Calculated properties

With DFT-PBE, we obtain for neutral antisite Hf on the Ti sublattice (Hf_Ti) in ordered Hf0.5Ti0.5O2 (Pmn21, no. 31) (24-atom cell) an average outward relaxation of the first-neighbor shell around the defect of 0.085 angstrom and a largest host-atom relaxation distance of 0.397 angstrom.
With DFT-PBEsol, we obtain for a freestanding sheet of ordered Hf0.5Zr0.5Se1.25S0.75 a mixing enthalpy ΔH_mix with respect to HfZrSe4 and HfZrS4 in the same 2D structure of 1.667 meV atom⁻¹.
Calculations on a neutral Ga-site vacancy (V_Ga) in alpha-Ga2O3 (R-3c, no. 167) (40-atom cell, Ga-rich) with PET-OMat-S (machine-learned potential) yield an E_form of 8.57 eV.
With MACE-MPA-0 (machine-learned potential), we obtain for the (11-20) surface plane of Bh-ordered CoPt (9.4 Å film) an E_surf of 2.06 J/m^2.